NbW₃Mo₂ (101) surface (space group P4/mmm, #123), 12.0 Å thick film by r²SCAN+SOC → work function Φ 4.02 eV
SrPdAs (space group P63/mmc), (11-20) surface, 6.4 Å film by hybrid DFT (HSE06) → DOS within ~0.2 eV of E_F 0.498 states/eV per atom
V4Fe5Al (space group P4/mmm), (101) surface, 11.1 Å film by DFT (r2SCAN) (remark: doubtful) → largest atomic spin magnetic moment 2.972 μ_B, DOS within ~0.2 eV of E_F 0.767 states/eV per atom, spin polarization near the Fermi level 1.06 %
Ba₅Bi₂O₂ (space group P4/mmm, #123) by DFT (r2SCAN) → a 5.394 Å, c-axis lattice parameter 10.67 Å
Y8As3Te4Se (space group R-3m), neutral Se interstitial, 32-atom cell, from the pure elements by DFT (r2SCAN) → defect formation enthalpy ΔH_f 1.44 eV
LaNiO₃ (space group R3̄c, #167), Te_{Ni}, 25% Te substitution by HSE12 → total spin magnetic moment of the cell 6 μ_B, largest atomic spin magnetic moment 1.765 μ_B
ScGa₂Al₃N₆ (space group P3m1, #156), S_{N} (site 4 of 6), 1/18 substitution by DFT-PBEsol → substitutional energy 2.60 eV
ordered Ta₀.₅Nb₀.₅Fe₃ (space group P4/mmm, #123) by DFT (r2SCAN) → magnetic moment per atom 1.21 μ_B/atom